Computed values

Compound; Symmetry; System; Method; Energy relative to fcc [meV atom⁻¹]
cubic Xe; Fm-3m; initial space group R-3m; HSE06+D3; 0.00